Computed values

thermal ALD of Rh on Rh(111) from Rh(C2H4)2Cp, then O3, then H2, doses: 10 Pa for 2 s then 100 Pa for 10 s then 100 Pa for 10 s, with 5 s purges by a mean-field microkinetic model on rev-vdW-DF2 (worse than guessing on published processes) (remark: this model missed its lab check; the model has no sink for the precursor's carbon, so any that stays limits growth; the precursor may go on decomposing, so the real window may end far lower; the film may be impure) → onset temperature of the ALD window in a scan from 50 to 400 °C 100 °C
CpMo(CO)3H/purge/O2/purge recipe for thermal ALD of Mo on Mo(110), doses: 10 Pa for 2 s then 100 Pa for 10 s, with 5 s purges by a mean-field microkinetic model on optB88-vdW//rev-vdW-DF2 (worse than guessing on published processes) (remark: this model missed its lab check; the model has no sink for the precursor's carbon, so any that stays limits growth; saturation is unsure, as dense layers rebuild the surface) → onset temperature of the ALD window in a scan from 50 to 400 °C 400 °C
Ru(0001) surface under thermal ALD of Ru with Ru(CH2CHCHCH2)(CO)3, NH3 and H2 supplied in turn, doses: 10 Pa for 2 s then 100 Pa for 10 s then 100 Pa for 10 s, with 5 s purges by a mean-field microkinetic model on r2SCAN+rVV10//rev-vdW-DF2 (worse than guessing on published processes) (remark: this model missed its lab check; the precursor already loosens a ligand as it lands; the model has no sink for the precursor's carbon, so any that stays limits growth) → onset temperature of the ALD window in a scan from 50 to 400 °C 350 °C
thermal ALD of iridium films on Ir(111) from the β-diketonate precursor Ir(acac)(CO)2 with NH3 as the second reactant, doses: 10 Pa for 2 s then 100 Pa for 10 s, with 5 s purges, acac: acetylacetonate by a mean-field microkinetic model on r2SCAN+rVV10//rev-vdW-DF2 (worse than guessing on published processes) (remark: this model missed its lab check; the model has no sink for the precursor's carbon, so any that stays limits growth) → onset temperature of the ALD window in a scan from 50 to 400 °C 350 °C
thermal ALD cycle Ta(CH3)3Cl2 → purge → SiH2Cl2 → purge for TaSi2 on the Si-terminated (10-12) surface of TaSi2, doses: 10 Pa for 2 s then 100 Pa for 10 s, with 5 s purges by a mean-field microkinetic model on optB88-vdW//rev-vdW-DF2 (worse than guessing on published processes) (remark: this model missed its lab check; the model has no sink for the precursor's carbon, so any that stays limits growth; some by-products' volatility is assumed; saturation is unsure, as dense layers rebuild the surface) → onset temperature of the ALD window in a scan from 50 to 400 °C 375 °C